Simulation summary

the gas-phase reaction Pb(OtBu)4 → Pb(OH)(OtBu)3 + Me2C=CH2
functional: ωB97M(2)//PBE0-D3(BJ)
remark: not checked against measurements
reaction enthalpy at 298 K: 77.4 kJ/mol